the gas-phase ion-pair formation e⁻ + PH2(iPr) → PH2⁻ + iPr⁺ + e⁻ was studied in CCSD(T)//ωB97X-D3(BJ) (remark: not checked against measurements), where its reaction threshold energy from thermochemistry at 0 K equals 9.04 eV.
Within PBE0-D3(BJ)/SMD//B3LYP-D4, the Si–N bond-breaking reaction between H3PO4 and Si(OH)2-NH in the Si3N4 model ring Si(OH)2NH(SiH2NH) under aqueous conditions (extra explicit waters: 3, etchant: 1 M, mechanism: associative, path: alternative to the lowest found) (remark: this method missed its lab check; rough, as a constrained structure stands in for a saddle; ωB97M-V's Si-N barriers are far below those from measured etch rates) is found to have a maximum Gibbs energy rise from the reactants or any minimum to a later transition state at 25 °C of 13.8 kJ mol⁻¹.
The etch step (*O)SiF3 + F2(g) → *OF + SiF4(g) (F2 breaking the last Si-O back bond; once the site has reacted with 2 HF) on low-cristobalite SiO2(101) with 4.9 F per nm² (1.63 nm² surface cell) was studied in HSE06-D3(BJ)//r²SCAN+rVV10 (remark: not checked against measurements), where its pre-reaction adsorption energy, negative for a bound state equals -0.05 eV and its overall reaction energy, separated reactants to separated products equals -0.93 eV.
gaseous BMe(NMe3) (name: methyl(trimethylamine)boron) was studied in ωB97X-D3(BJ), where its centre-to-ligand B–C distance equals 1.592 Å, its B–N distance equals 1.707 Å and its angle subtended at B by C and N equals 106 deg.
Within HSE06+rVV10 on r²SCAN+rVV10 geometries, one Sc atom on free-standing graphene with a 21.8° tilt boundary of pentagons and heptagons (remark: the same calculation in r2SCAN+rVV10 missed its lab check) is found to have a maximum binding energy over all sites, relative to the free atom (positive = bound) of 2.34 eV, an energy at the penetration transition state, referenced to the free atom of 3.87 eV, a most favourable site energy, adatom on the perfect sheet taken as zero of -1.14 eV and a ΔETS for passing through the sheet (ref. adatom on pristine sheet) of 5.07 eV.
A Si atom (in C3H9Si; bonded to 3 C, and to O of the surface) of reacted SiMe3Cl (split into C3H9Si (on O) and Cl (on Ru)) on (2×2)-O/Ru(0001) (0.25 ML, hcp hollow) (adsorbate coverage of 0.99 per nm²) was studied in RPBE ΔSCF on r²SCAN+rVV10 geometries (remark: not checked against measurements; other products may be lower), where its BE(Si 2p3/2) + Φ(adsorbate-free surface) − BE(Si 2p3/2, Si bonded to 3 C and Cl in SiMe3Cl gas) equals -1.34 eV.
L21 Ru2NbAl was studied in RPBE (remark: not checked against measurements; it has a gap in HSE06, so may be no metal), where its electron-phonon coupling strength λ equals 0.0587, its transport e-ph coupling strength λtr equals 0.0590 and its logarithmic mean phonon energy, ω_log equals 20.5 meV.
The mean line of the regular O atoms inside the amorphous SiO2 in a stack of SiO2 on Si(001) under 1.5% biaxial tension was studied in PBEsol on HSE06 geometries (remark: one small model of the interface), where its RMS deviation of per-atom initial-state O 1s shifts from their mean equals 0.16 eV.